Calculations on the recoil ejection of ZnF from the surface of originally bare wurtzite ZnO(10-10) on which O has been replaced by 2 F at 6.0 per nm² (kick along the outward normal to the group ZnF as a whole with ligands that it shared with its neighbours, which has 1 Zn-O, 2 Zn-F and 1 F-Zn bonds to the surface and whose Zn lies 0.75 Å below the highest atom, 1.34 nm² cell at 0 K) with DFT-r2SCAN yield an avg. Bader charge (bonded F neighbors, pre-kick) of -0.73 e, an avg. Bader charge (bonded O neighbors, pre-kick) of -1.26 e and an avg. Bader charge (bonded Zn neighbors, pre-kick) of 1.41 e.